DFT results

the reaction SiH3CH3* → SiH2CH3* + H* on Ni/Si-terminated NiSi(111) precovered with 1.9 (Cp) per nm², 1.54 nm² cell
functional: harmonic transition-state theory on RPBE//rev-vdW-DF2
log10 of the backward rate constant in s⁻¹ (300 °C, per site at unit coverages): -0.3

the reaction SiF3CH3* → SiF2CH3* + F* on Si-terminated ZrSi2(021) (axes c < a < b)
functional: harmonic transition-state theory on RPBE//rev-vdW-DF2
remark: DFT didn't follow the whole path
log10 of the backward rate constant in s⁻¹ (300 °C, per site at unit coverages): 3.3
log10 of the reaction probability per collision from the gas (300 °C): -11.9

reaction Al(EtCp)(CH3)* → Al(EtCp)* + CH3* on Al/Ru-terminated RuAl(110)
functional: harmonic transition-state theory on rev-vdW-DF2
remark: this method missed its lab check on barriers
log10 of the backward rate constant in s⁻¹ (300 °C, per site at unit coverages): 9.3

SiI3N(CH3)2_ads → SiI2N(CH3)2_ads + I_ads on silicon-terminated Mo5Si3(110)
functional: harmonic transition-state theory on RPBE//rev-vdW-DF2
remark: no saddle was found on the path
log10 of the backward rate constant in s⁻¹ (300 °C, per site at unit coverages): 4.2
log10 of the reaction probability per collision from the gas (300 °C): -8.1

N2H4(a) + Br(a) → NH2NH(a) + HBr(a) step on a β-Mo2N(001) slab with both Mo and N in the terminating layer
functional: harmonic transition-state theory on optB88-vdW//rev-vdW-DF2
remark: the same calculation in rev-vdW-DF2 missed its lab check on barriers; no saddle, and the path may rise further
log10 of the backward rate constant in s⁻¹ (300 °C, per site at unit coverages): 11.6

dissociation of adsorbed SiHCl3 into adsorbed SiCl3 and H on F-covered, Si-terminated tetragonal MoSi2(112) (16.9 F nm⁻²), 1.24 nm² cell
functional: harmonic transition-state theory on rev-vdW-DF2
remark: this method missed its lab check on clean surfaces' barriers; the surface itself rearranges; the layer rearranges into a higher form than its reference, and a lower one may exist; the layer has a lower arrangement that the search missed; may include a further rebuilding of the surface; further bonds break past the saddle
log10 of the backward rate constant in s⁻¹ (300 °C, per site at unit coverages): -6.5

reaction Ir(CH2CHCHCH2)(Cp)* + O* → Ir(cyclo[CCHCHCHCH])(CH2CHCHCH2)* + OH* on Ir(111)
functional: harmonic transition-state theory on rev-vdW-DF2
remark: this method missed its lab check on barriers; an adsorbate's ring lies on the surface, and has nearly left its metal; a lower path, on which other bonds change too, may exist
log10 of the backward rate constant in s⁻¹ (300 °C, per site at unit coverages): -16.9

the reaction Mo(C6H6)* → Mo* + C6H6* on Mo(321)
functional: harmonic transition-state theory on optB88-vdW//rev-vdW-DF2
remark: the same calculation in rev-vdW-DF2 missed its lab check on barriers
log10 of the backward rate constant in s⁻¹ (300 °C, per site at unit coverages): 10.5

elementary step *Al(CH3)3 + *NiCl2 → *Al(CH3)3Cl + *NiCl on the Ni(111) surface
functional: harmonic transition-state theory on optB88-vdW//rev-vdW-DF2
remark: the same calculation in rev-vdW-DF2 missed its lab check on barriers; a bond is so stretched that an adsorbate may be little more than its pieces; only an estimate, as no saddle converged
log10 of the backward rate constant in s⁻¹ (300 °C, per site at unit coverages): 10.9

SiH2Cl2* → SiHCl2* + H* step on Si-terminated NbSi2(10-12) at a CH3O precoverage of 7.8 nm⁻², 1.53 nm² cell
functional: harmonic transition-state theory on RPBE//rev-vdW-DF2
remark: the surface itself rearranges; the saddle has no imaginary mode on a rigid slab; the layer rearranges into a higher form than its reference, and a lower one may exist
log10 of the backward rate constant in s⁻¹ (300 °C, per site at unit coverages): 7.0

reaction I2* → 2 I* on N-terminated ε-TaN(10-11)
functional: harmonic transition-state theory on r²SCAN+rVV10//rev-vdW-DF2
remark: the same calculation in rev-vdW-DF2 missed its lab check on barriers; no saddle, as the path falls straight to the products; a reactant or product has no intact minimum
log10 of the backward rate constant in s⁻¹ (300 °C, per site at unit coverages): -29.4

AlH(CH3)2I* + Cu* → Al(CH3)2I* + CuH* on θ-CuAl2(101) with mixed Al/Cu termination
functional: harmonic transition-state theory on optB88-vdW//rev-vdW-DF2
remark: the same calculation in rev-vdW-DF2 missed its lab check on barriers; an adsorbate has partly split; further bonds break past the saddle
log10 of the backward rate constant in s⁻¹ (300 °C, per site at unit coverages): 11.3

the reaction Ru(C2H5)Cp(CO)2* + O* → Ru(C2H4)Cp(CO)2* + OH* on Ru(0001)
functional: harmonic transition-state theory on optB88-vdW//rev-vdW-DF2
remark: the same calculation in rev-vdW-DF2 missed its lab check on barriers; a ligand is bound by another atom than usual; an adsorbate's ring lies on the surface, and has nearly left its metal
log10 of the backward rate constant in s⁻¹ (300 °C, per site at unit coverages): -8.6

the reaction SiI3CH3* → CH3* + SiI3* on Si/Ti-terminated C54-TiSi2(131) (axes a < b < c)
functional: harmonic transition-state theory on r²SCAN+rVV10//rev-vdW-DF2
remark: the same calculation in rev-vdW-DF2 missed its lab check on barriers; it probably has a faster way to split; only an estimate, as no saddle converged
log10 of the backward rate constant in s⁻¹ (300 °C, per site at unit coverages): 6.2
log10 of the reaction probability per collision from the gas (300 °C): 0.0

the reaction Co(CH2CHCH2)(CO)3* + H* → Co(CO)3* + CH3CHCH2* on Co/Si-terminated CoSi2(110)
functional: harmonic transition-state theory on rev-vdW-DF2
remark: this method missed its lab check on barriers; the path may rise further; only an estimate, as no saddle converged
log10 of the backward rate constant in s⁻¹ (300 °C, per site at unit coverages): -15.2

SiH3Cl* → SiH3* + Cl* elementary reaction on Si-terminated PtSi ((011) facet, axes b < a < c) with an Pt precoverage of 17.7 per nm², 1.58 nm² cell
functional: harmonic transition-state theory on r²SCAN+rVV10//rev-vdW-DF2
remark: the same calculation in rev-vdW-DF2 missed its lab check on clean surfaces' barriers; a bond is so stretched that an adsorbate may be little more than its pieces; the path may rise further; only an estimate, as no saddle converged; further bonds break past the saddle
log10 of the backward rate constant in s⁻¹ (300 °C, per site at unit coverages): 1.2